Simulation summary

DFT-r2SCAN gives Li$_{4}$HgAs$_{2}$Se$_{8}$ (No. 81) a q$_{Bader}$(Se) of -0.66 e. DFT-r2SCAN gives Li$_{2}$SnSe$_{3}$ (No. 9) a q$_{Bader}$(Se) of -1.03 e.